* SrMgFe2 (I4/mmm): DFT (r2SCAN) net moment 0.00 μB per atom
* lithium tetrabromogallate (P21/c): r²SCAN+rVV10 net moment 0.00 μB per atom